DFT results

Task: estimate the PBE result for orthorhombic CdHg2Te4Zn (space group Pmm2) (uniaxial strain ε = +1.2% along [001]).
Answer: volume 35 Å³ per atom

Task: estimate the PET-OMat-S (machine-learned potential) result for tetragonal As2IrKMn (space group I-4m2).
Answer: volume 22 Å³ per atom

Q: What does PBEsol+D3(BJ) give for a sheet of GeP?
A: The ionization potential is 5.6 eV.

Task: estimate the PBEsol result for monoclinic Pt3Si8Ta5 (space group Pm).
Answer: density of states within about 0.4 eV of the Fermi level 0.384 states/eV per atom

Q: What does r2SCAN give for CaCo2As2 (space group I4/mmm)?
A: The formation energy is -0.6 eV per atom.

Task: estimate the vdW-DF-C09 result for In2SeS (space group P-6m2).
Answer: mean electron effective mass 0.08 electron masses

Task: estimate the Stillinger-Weber (force field) result for tetragonal ordered ZnSe0.5Te0.5 (space group P-4m2) ((100) biaxial strain, ε = -0.5%).
Answer: energy relative to the unstrained cell 0.521 meV/atom and mean in-plane stress, positive in tension -0.666 GPa

Task: estimate the LDA result for trigonal C4Ge2Si5Sn (space group P3m1) (remark: doubtful: it includes the strain energy of another functional's geometry).
Answer: formation energy 0.3 eV per atom